Simulation summary

With GGA-PBEsol, we obtain for the (110) surface of BNbO$_{4}$ (space group No. 141) (t$_{film}$ = 8.9 Å) an electron affinity of 5.32 eV.